DFT results

Pt<sub>2</sub>Cu<sub>2</sub>Ag<sub>3</sub> (space group Fmmm)
functional: MACE-MPA-0 (machine-learned potential)
Ag<sub>3</sub>Cu<sub>4</sub>–Ag<sub>3</sub>Pt<sub>4</sub> mixing energy (I4/mmm endmembers as reference): -74.36 meV/atom